{"formula": "Ti5PtZn2", "sg": "P-4m2, No. 115", "xc": "r²SCAN", "incompressibility [GPa]": 133}
{"formula": "ordered MgTe0.25Se0.75", "sg": "P-43m, No. 215", "xc": "r²SCAN+rVV10", "incompressibility [GPa]": 47}